Calculated properties

ScNbSi2 (space group Pmc21), (010) surface, 15.6 Å film by DFT (r2SCAN) → density of states within about 0.2 eV of the Fermi energy 0.515 states/eV per atom
intermetallic Au2Al, slab cut parallel to the (001) plane, around 9 angstroms thick, outermost gold swapped out for mercury by r²SCAN+SOC → density of states within about 0.2 eV of the Fermi energy 0.372 states/eV per atom
cubic intermetallic NiAg3 (space group No. 221), (111)-oriented surface, thickness t = 9.2 Å by DFT (PBE) (remark: doubtful) → density of states within about 0.2 eV of the Fermi energy 0.643 states/eV per atom
trigonal manganese nickel telluride MnNiTe2 (space group No. 164), (10-10)-oriented surface, thickness t = 10.4 Å by MS2 (remark: doubtful) → density of states within about 0.2 eV of the Fermi energy 0.358 states/eV per atom, spin polarisation in the vicinity of the Fermi level 28.96 %, maximum atom-resolved spin moment 3.811 μB
tetragonal CNTi2 (space group No. 123) by DFT (PBE) → density of states within about 0.2 eV of the Fermi energy 0.310 states/eV per atom, average electron speed at the Fermi level 6.068 10⁵ m/s
tetragonal strontium cobalt arsenide SrCo2As2 (space group No. 139) by DFT (r2SCAN) → density of states within about 0.2 eV of the Fermi energy 0.559 states/eV per atom, spin polarisation in the vicinity of the Fermi level 20.52 %, maximum atom-resolved spin moment 0.700 μB
tetragonal lanthanum iridium silicide LaIrSi3 (space group No. 107), (100)-oriented surface, thickness t = 4.3 Å by DFT (r2SCAN) → density of states within about 0.2 eV of the Fermi energy 0.588 states/eV per atom
BaSi2, (11-20) film, about 10 Å thick, with Y for the outermost Ba by rev-vdW-DF2 → density of states within about 0.2 eV of the Fermi energy 0.443 states/eV per atom
rock-salt HfC (space group Fm-3m) by vdW-DF2 → density of states within about 0.2 eV of the Fermi energy 0.136 states/eV per atom
L12 Ni3Fe (space group Pm-3m), (111) surface, 4.1 Å film by DFT (PBE) → density of states within about 0.2 eV of the Fermi energy 1.196 states/eV per atom, spin polarisation in the vicinity of the Fermi level -67.77 %, maximum atom-resolved spin moment 2.906 μB
titanium nitride TiN by DFT (PBEsol) → density of states within about 0.2 eV of the Fermi energy 0.422 states/eV per atom, average electron speed at the Fermi level 7.067 10⁵ m/s
NbWS2Se2 (space group Cm), sheet, 1 layer by PBE+D3(BJ) → density of states within about 0.2 eV of the Fermi energy 0.552 states/eV per atom